Computed values

[r2SCAN] CaTa2O6 in Pmc21, (111) surface: E_surf = 1.30 J/m2
[r²SCAN+rVV10] CuBe2InTe4 in I-42m, (110) surface: E_surf = 0.50 J/m2
[r2SCAN] Re25Ge4(100) surface in I-43m, cubic: E_surf = 2.29 J/m2
[r2SCAN] CdSnO3(010) surface in Pnma, orthorhombic: E_surf = 1.36 J/m2
[r2SCAN] Ta2Ru2SnTe(114) surface in I-42d, tetragonal (remark: may be polar): E_surf = 2.01 J/m2
[r²SCAN+rVV10] Ba2O(10-12) surface in P-3m1, trigonal: E_surf = 0.39 J/m2
[r2SCAN] MgW2N4(501) surface in Pnnm, orthorhombic: E_surf = 1.07 J/m2
[r²SCAN+rVV10] Cs2GaReN4 in I-4, (301) surface (remark: perhaps lowered by a distortion): E_surf = 0.82 J/m2